Simulation summary

| Crystal | Symmetry | Case | Theory | Remark | Surface energy γ [J/m^2] |
|---|---|---|---|---|---|
| Ca3Mg2In3(010) surface | #71 | 4.9 Å slab | HSE12s | doubtful: it includes the strain energy of another functional's geometry | 0.48 |
| Nb8Ir | Fmmm | (001) surface, 13.7 Å film | DFT-LDA | doubtful: it includes the strain energy of another functional's geometry | 2.90 |
| PbSbO2I(010) surface | #11 | 10.6 Å slab | MS0 | doubtful: it includes the strain energy of another functional's geometry | 0.27 |
| Tl2Pd3Se4(001) surface | #69 | 12.0 Å slab | vdW-DF2 | doubtful: it includes the strain energy of another functional's geometry | 0.16 |
| Rb2Pd3S4(010) surface | #70 | 5.4 Å slab | DFT-LDA | doubtful: it includes the strain energy of another functional's geometry | 0.91 |
| CaAuAs(11-20) surface | #186 | 8.8 Å slab | PET-OMAD-S (machine-learned potential) | - | 0.88 |
| ScMoO2(11-20) surface | #166 | 6.0 Å slab | MACE-MPA-0 (machine-learned potential) | - | 0.70 |
| Mg2CuAl(110) surface | #99 | 4.2 Å slab | HSE06 hybrid DFT | doubtful: it includes the strain energy of another functional's geometry | 0.88 |
| TiNi3Zn2(10-10) surface | #164 | 3.5 Å slab | r2SCAN meta-GGA | - | 2.02 |
| Zr2PdAl | P4/mmm | (110) surface, 8.5 Å film | r2SCAN+D3(BJ) | - | 1.97 |
| copper(II) hexafluorozirconate(100) surface | #12 | 8.6 Å slab | PBEsol+U | doubtful: it includes the strain energy of another functional's geometry | 0.75 |
| Au3InSbBi | P21/m | (001) surface, 8.8 Å film | PET-OMat-S (machine-learned potential) | - | 0.23 |